Calculated properties

wurtzite aluminum nitride [P63mc], Hf_Al-Hf_Al associate, charge +1, spin 1/2, about Cs symmetry, nucleus: Al with 4 N at 1.88 to 1.90 Å, 5.34 Å from the atom with the most spin by HSE (remark: the isotropic part lacks core polarization) → ²⁷Al Fermi contact coupling A_iso 12.0 MHz, ²⁷Al anisotropic hyperfine constant b (A∥ = a + 2b) 0.75 MHz
amorphous Ga-Zn-O with Ga:Zn = 1:5, H atom (of a hydroxyl; nearest O at 0.968 and 2.56 Å; its O has Zn at 2.01 Å (which has 4 O), Zn at 2.06 Å (4 O), Zn at 2.10 Å (4 O)) at interstitial H (charge +1; as a hydroxyl; nearest metals Zn at 2.6 Å, Zn at 2.6 Å, Zn at 2.7 Å, Zn at 3.1 Å and Ga at 3.4 Å) by r²SCAN (remark: such values missed their lab check, which had only other elements; a learned potential made the glass; includes a lasting rearrangement of the glass) → ²H C_Q 0.292 MHz, quadrupolar asymmetry parameter ηQ 0.01
the reaction Mo(acac)2* + O* → Mo(CH3C(O)CHC(CH2)O)(acac)* + OH* on Mo(111), acac: acetylacetonate by r2SCAN+rVV10//rev-vdW-DF2 (remark: this method puts whole depositions too far uphill) → ΔEr (each adsorbed species calculated separately) 0.23 eV
Ni_i in amorphous MgSiO3, q = 0 e, averaged over the simulation cells by r²SCAN (remark: a learned potential made the glass) → Bader charge of Ni at the start of migration -0.06 e, net spin moment at the initial site of the migration path 0.0 μB, shortest interatomic distance to Ni in the initial state of migration 1.85 Å, strain energy of the amorphous host at the initial state of the hop 0.65 eV
bare hexagonal La2O3(0001), surface O atom (bonded to 3 La, and to Si of the adsorbate; 0.7 Å above the adsorbate-free surface's top heavy atom; one of 2 alike) beside reacted Si2Cl6 (split into Cl4Si2 (on La and O) and 2 × Cl (on La)), coverage 0.83 per nm² by HSE06 ΔSCF on r2SCAN+rVV10 geometries (remark: its lab check passed, but had no case like this; other products may be lower; a little less sure, as it converged slowly) → BE(O 1s) relative to E_vac of the surface prior to adsorption (single-line experimental calibration) 535.38 eV
amorphous In-Ga-Zn-O (In:Ga:Zn = 5:1:3), O atom (bonded to 3 In and 1 Zn; 2.88 Å from the defect) at an O vacancy (charge 0; the missing O was bonded to 1 In, 1 Ga and 1 Zn; nearest metals Ga at 1.4 Å, Zn at 1.6 Å, In at 2.1 Å, Zn at 3.3 Å and Zn at 3.4 Å) by r²SCAN (remark: not checked against measurements; a learned potential made the glass; with the core hole its sign may differ) → O 1s XPS binding energy shift (initial-state approximation) referenced to the mean of all O sites in the defect-free film 0.15 eV, change in the atom's initial-state O 1s binding energy on introducing the defect 0.13 eV
Sn-doped BAs (F-43m, 6.25% of B sites substituted, 2.3×10²¹ cm⁻³), without spin-orbit coupling, periodic arrangement of neutral dopant atoms, undoped bulk r2SCAN cell dimensions by r²SCAN (remark: not checked against measurements) → VBM energy of the doped crystal relative to the pristine VBM, after alignment at the host cores 0.016 eV, Bloch spectral weight of the VB edge 92 %, fraction of the valence band edge state on tin 6.3 %, CBM shift upon doping, with host-core alignment -0.198 eV, Bloch character retained by the conduction band edge 93 %, Sn contribution to the conduction band minimum 9.8 %
α-quartz SiO2 [P3221], As on Si's site next to Sn on Si's site, charge 0, spin 1/2, about C1 symmetry, nucleus: Si with 4 O at 1.60 to 1.63 Å, 3.18 Å from the atom with the most spin by DD-PBE0 on HSE06 geometries (remark: this charge is never the stable one; the isotropic part lacks core polarization) → ²⁹Si a_iso -4.70 MHz, axial component b of the ²⁹Si hyperfine tensor (A∥ = a + 2b) -2.18 MHz